First-principles data

r2SCAN+rVV10 shifted to the HSE06 gap run on C10H28ClN5O11S (C2) finished: long-wavelength limit of the optical refractive index n∞ = 1.58, optical permittivity ε_opt = 2.50, index of refraction n for 589 nm light = 1.59, long-wavelength birefringence = 0.089, optical birefringence at 589 nm = 0.095, V-number = 66
r2SCAN+rVV10 run on BrIO2Pr2 (P4mm, No. 99) finished: hole effective mass mh* in the (001) plane = 0.95 m0, hole effective mass along c = 2.7 m0
r²SCAN run on Hf3In2Zr3 (Pmmm, No. 47) finished: elastic stiffness C11 = 157 GPa, elastic stiffness C12 = 80.9 GPa, elastic stiffness C13 = 78.3 GPa, elastic stiffness C22 = 157 GPa, elastic stiffness C23 = 76.5 GPa, elastic stiffness C33 = 156 GPa
r2SCAN+U run on HgNi2O6Te (R3, No. 146) finished: effective density of states in the valence band at room temperature = 1.8e+20 cm^-3, valence-band separation Ev1 − Ev2 within the VBM spin channel = 0.00 eV, energy distance to the opposite-spin VBM = 0.22 eV
r²SCAN run on NbAu (P4/mmm) finished: volume per atom = 17 Å3/atom
r²SCAN run on CsK2 (P63/mmc, No. 194) finished: nearest-neighbour K–K distance = 4.55 Å, distance between the nearest cesium and potassium atoms = 5.40 Å
r²SCAN run on B4NiTm (Pbam, No. 55) finished: EFG Vzz (Ni) = 2.93 ×10²¹ V/m², ηQ(Ni) = 0.30, abs(CQ) for Ni = 11.5 MHz, highest Ni NQR frequency = 5.82 MHz
r²SCAN run on MgCuAs2 (Fmmm) finished: volume per atom = 18 Å3/atom
r2SCAN+rVV10 run on Y3Bi2Se (P-3m1) finished: distance between the nearest yttrium and selenium atoms = 2.96 Å, distance between the nearest yttrium and bismuth atoms = 3.10 Å
r2SCAN+U run on Mn5O16Pb3V2 (P-3m1, No. 164) finished: Pugh ratio (K/G) = 2.72, longitudinal acoustic velocity = 5.39 km s⁻¹, transverse acoustic velocity = 2.68 km s⁻¹, mean acoustic wave velocity = 3.01 km s⁻¹, Debye temperature θD = 386 K, minimum lattice thermal conductivity κ_min = 1.1 W m⁻¹ K⁻¹
r²SCAN run on HfAg2Zn3 (P6/mmm) finished: ε″ (interband, 3 eV) = 9.6, ε″ (interband, 5 eV) = 7.7
r²SCAN run on Ca2Zn2Al3 (C2/m) finished: N_3d(EF) of Ca in states/(eV·Ca atom) = 0.52, N_3d(EF) of Zn in states/(eV·Zn atom) = 0.013, N_3p(EF) of Al in states/(eV·Al atom) = 0.42
r²SCAN run on NbCo4Ag (F-43m) finished: computed E_gap = 0.0 eV
r2SCAN+rVV10 run on Ga2HgSeTe3 (P1, No. 1) finished: formation energy per atom = -0.4 eV per atom
r2SCAN+U run on B2Fe2K2O7 (P321, No. 150) finished: Pugh ratio (K/G) = 2.63, longitudinal acoustic velocity = 5.07 km s⁻¹, transverse acoustic velocity = 2.55 km s⁻¹, mean acoustic wave velocity = 2.85 km s⁻¹, Debye temperature θD = 347 K, minimum lattice thermal conductivity κ_min = 0.94 W m⁻¹ K⁻¹
r²SCAN run on Mg8Pd2Ag (C2/m) finished: density of states at the Fermi level = 0.31 per eV per atom